Simulation summary

a-In–Ga–Zn–O with cation ratio In:Ga:Zn = 3:1:2, 12 Ga atoms, quenched, defect-free, sample ID 3 by HSE06 on r2SCAN geometries (remark: such values missed their lab check; a learned potential made the glass) => absolute gallium-71 quadrupolar coupling C_Q averaged over all gallium atoms 13.0 MHz, mean absolute value of C_Q (eQV_zz/h) for ⁷¹Ga in the 10 GaO4 units 13.1 MHz